Compound; Symmetry; Functional; Formation energy [eV/atom]
LiNbIrIn; F-43m; PBEsol; -0.43